{"compound": "Sr4AgPtPd6Al8", "space_group": "I-42m", "method": "optPBE-vdW", "remark": "doubtful: it includes the strain energy of another functional's geometry", "energy of mixing from Sr2PtPd3Al4 and Sr2AgPd3Al4 in the P-4m2 structure [meV/atom]": -0.998}